Computed values

PBEsol predicts that the (101) surface of Sm2BiO2 in I4/mmm (11.3 Å film) has a spin polarization near E$_F$ of 95.97 % and a maximum local spin moment of 5.077 μ_B.